compound & symmetry & method & calculated E$_{gap}$ [eV] \\
\hline
monoclinic BaSrCa$_{2}$F$_{8}$ & P2/m & hybrid DFT (HSE06) & 8.69 \\